ordered Sn$_{0.25}$Ge$_{0.625}$Si$_{0.125}$ (space group P3m1), uniaxially strained by +3% along [0001], zero transverse strain by DFT (r2SCAN) → lowest optical phonon at the zone centre (negative if imaginary) 45.24 cm⁻¹
Pt3Ni2Ag (space group P4/mmm) by DFT (r2SCAN) (remark: doubtful) → bulk modulus 203 GPa
Sb$_4$Se$_3$ (space group Pnma) by rVV10 → bulk modulus 15 GPa
intermetallic ZrNiZnAl (space group P-6m2) by DFT (r2SCAN) → calculated band gap 0.00 eV
In$_2$MgO$_6$Si (space group R3) by hybrid DFT (HSE06) → calculated smallest direct gap 4.067 eV
intermetallic LaZn$_3$In (space group I4mm) by optB88-vdW (remark: without LO-TO splitting) → highest zone-center phonon 235 cm-1
intermetallic FeBi$_2$ (space group I4/mcm) by DFT (r2SCAN) → elastic constant C13 49.79 GPa, elastic constant C33 113.6 GPa, elastic constant C44 16.77 GPa, largest spin moment on one atom 2.994 μB, Poisson's ratio (Hill average) 0.346, longitudinal speed of sound in a polycrystal 2.956 km/s
intermetallic IrRhIn$_2$ (space group P4/mmm) by hybrid DFT (HSE06) (remark: without LO-TO splitting) → highest zone-center phonon 202 cm-1